Computed values

According to PET-OMAD-S (machine-learned potential), hcp Ba (space group P63/mmc) has a bulk modulus of 7 GPa. In experiments on Ba (Im-3m), the bulk modulus is 9.8 GPa (298 K, compressibility).
According to BLYP, AlB3N4 (space group P-4m2, No. 115) (at p = 3 GPa) has a volume of 7 Å³ per atom.